DFT results

When V₂MoFe (111) [#225] (top layer V, then Fe) is calculated with r2SCAN, the workfunction is 3.74 eV.

When migration of the Cl(Se)–V(Se) pair in zinc-blende ZnSe (3+ charge state) is calculated with CCSD(T) embedded in RPA+ (remark: The guest and the vacancy have formal charges of one sign, so they may repel, and be kept together only by the definition; this method missed its lab check), the migration energy Em for 3D transport is 1.45 eV.